First-principles data

Crystal & System & Method & Remark & Longitudinal in-plane stress along the cell's 4.89 Å side in an equally strained bulk crystal (tension taken as positive) [GPa] & in-plane normal stress of the equally strained bulk transverse to the 4.89 Å lattice vector (positive in tension) [GPa] & Magnitude of σ$_{xy}$ in the identically strained bulk (x along the 4.89 Å cell edge, y in-plane) [GPa] & Surface stress along the 4.89 Å cell edge (tensile positive) [N/m] & Surface stress σ$_s$ perpendicular to the 4.89 Å cell vector (negative if compressive) [N/m] & Magnitude of the surface shear stress along the 4.89 Å cell edge [N/m] \\
\hline
free-standing (101) slab of polar orthorhombic (Pca21) Hf$_{0.5}$Zr$_{0.5}$O$_2$ with 8 cation layers & polar axis c, Hf and Zr in alternate planes, at -3% biaxial strain, with 1 × (OH⁻ added on the positive face and H⁺ added on the negative face) per 35 Å² cell & r²SCAN+rVV10 & not checked against measurements & -13.33 & -12.98 & 0.07 & 1.90 & 5.69 & 1.40 \\